First-principles data

We ran HSEsol on trigonal Ga5AlP6 (space group No. 156) and found that its theoretical widest DOS gap near the Fermi level EF is 2.103 eV and its theoretical occupied-unoccupied gap is 2.103 eV.